{"formula": "Ta2BiO6F", "sg": "Imma", "xc": "r2SCAN with spin-orbit coupling", "Rashba contribution to the spin texture at the conduction band edge (r2SCAN) [%]": 0.00, "valley splitting at the valence band maximum (r2SCAN) [meV]": 0.000}